| formula | case | method | remark | result |
|---|---|---|---|---|
| amorphous In-Ga-Zn oxide (In:Ga:Zn = 2:1:3) | O atom (bonded to 1 In, 1 Ga and 2 Zn at 1.88 to 2.19 Å), defect-free, quenched sample 6 | DFT (r2SCAN) | such values missed their lab check; a learned potential made the glass | electric quadrupole coupling constant C_Q of the O-17 nucleus -2.48 MHz; η (EFG) 0.14 |
| amorphous GaZnO_x (Ga/Zn = 5/1) | O atom (bonded to 2 Ga and 1 Zn at 1.81 to 2.03 Å), quenched, defect-free, sample ID 6 | HSE06 on r2SCAN geometries | such values missed their lab check; a learned potential made the glass; the sign means little, as η is near 1 | electric quadrupole coupling constant C_Q of the O-17 nucleus -5.21 MHz |